tetragonal ordered Mg0.4Hg0.2Zn0.4Se in I-4m2, pair: Hg Zn by a learned potential => lowest two-atom swap energy from a machine-learned potential (MLIP-relaxed cells, no DFT relaxation) -0.05 eV, lowest alternative site-ordering energy with the crystal as zero, by MLIP on cells optimised with the MLIP and not DFT (smallest cells, or any cell when clearly below zero) -4 meV atom⁻¹
hexagonal MnRuAs in P-62m, pair: Mn Ru by a learned potential => lowest two-atom swap energy from a machine-learned potential (MLIP-relaxed cells, no DFT relaxation) 0.87 eV, lowest alternative site-ordering energy with the crystal as zero, by MLIP on cells optimised with the MLIP and not DFT (smallest cells, or any cell when clearly below zero) 91 meV atom⁻¹
SrMg2Cd9 in I41/amd, pair: Cd Mg by a learned potential => lowest two-atom swap energy from a machine-learned potential (MLIP-relaxed cells, no DFT relaxation) -0.01 eV, lowest alternative site-ordering energy with the crystal as zero, by MLIP on cells optimised with the MLIP and not DFT (smallest cells, or any cell when clearly below zero) -5 meV atom⁻¹
Heusler Pd2ZrIn, pair: In Zr by a learned potential => lowest two-atom swap energy from a machine-learned potential (MLIP-relaxed cells, no DFT relaxation) 1.75 eV, lowest alternative site-ordering energy with the crystal as zero, by MLIP on cells optimised with the MLIP and not DFT (smallest cells, or any cell when clearly below zero) 72 meV atom⁻¹
triclinic Sr4BiV6MoO22 in P1, pair: Mo V by a learned potential => lowest two-atom swap energy from a machine-learned potential (MLIP-relaxed cells, no DFT relaxation) -0.27 eV, lowest alternative site-ordering energy with the crystal as zero, by MLIP on cells optimised with the MLIP and not DFT (smallest cells, or any cell when clearly below zero) -11 meV atom⁻¹
tetragonal Cu4AgZn5 in P4/mmm, pair: Ag Cu by a learned potential => lowest two-atom swap energy from a machine-learned potential (MLIP-relaxed cells, no DFT relaxation) 0.26 eV, lowest alternative site-ordering energy with the crystal as zero, by MLIP on cells optimised with the MLIP and not DFT (smallest cells, or any cell when clearly below zero) 5 meV atom⁻¹
orthorhombic La2Rh3Sn5 in Ibam, pair: Rh Sn by a learned potential => lowest two-atom swap energy from a machine-learned potential (MLIP-relaxed cells, no DFT relaxation) 2.03 eV, lowest alternative site-ordering energy with the crystal as zero, by MLIP on cells optimised with the MLIP and not DFT (smallest cells, or any cell when clearly below zero) 100 meV atom⁻¹
tetragonal Ga2GeTe in I-42d, pair: Ge Te by a learned potential => lowest two-atom swap energy from a machine-learned potential (MLIP-relaxed cells, no DFT relaxation) 0.63 eV, lowest alternative site-ordering energy with the crystal as zero, by MLIP on cells optimised with the MLIP and not DFT (smallest cells, or any cell when clearly below zero) 8 meV atom⁻¹